Computed values

At the OFR2 level, As1 Ni1 Zr1 in P-6m2 shows a crystal density of 7.88 g/cm^3 and an electronic DOS g(E$_{F}$) of 0.67 per eV per atom.
At the BEEF-vdW level, Ag1 Ca1 Pd6 in P4/mmm shows a mean atomic volume of 17.2 Å³ per atom.
At the r2SCAN+rVV10 level, K4SnS4 in P-43n shows an incompressibility of 25 GPa.
At the DFT (r2SCAN) level, As2 Ba3 Mg2 O5 Sc2 in I4/mmm shows a magnetic moment per atom of 0.00 μ_B/atom.
At the DFT (r2SCAN) level, the (100) surface plane of ordered Sc$_{2}$Mg$_{0.5}$Zn$_{0.5}$Cu$_{2}$ in P4/m shows a surface energy σ of 1.46 J/m2.
At the hybrid DFT (HSE06) level, C1 Mg1 O3 in Pnma shows a computed lowest direct bandgap of 6.76 eV.
At the DFT (r2SCAN) level, Co3BeSi2 in Cmmm shows an incompressibility of 236 GPa.
At the DFT (r2SCAN) level, Bi1 Cu1 Ti3 in P4/nmm shows a magnetic moment per atom of 0.00 μ_B/atom.
At the r2SCAN+rVV10 level, Na2 S1 Se3 Si1 Zn1 in P1 shows a mean atomic volume of 23.6 Å³ per atom.
At the r2SCAN+rVV10 level, Hf1 N1 O1 Rb1 in P4/nmm shows a computed band gap E$_{g}$ of 2.28 eV.
According to DFT (r2SCAN), Re1 W4 in I4/m has a formation energy per atom of 0.02 eV per atom.
At the r2SCAN+rVV10 level, Ba4P2S in Cc shows a formation energy per atom of -1.63 eV per atom.